DFT (r2SCAN) predicts that Y3ThO6 [P21/m] has a compression modulus of 159 GPa.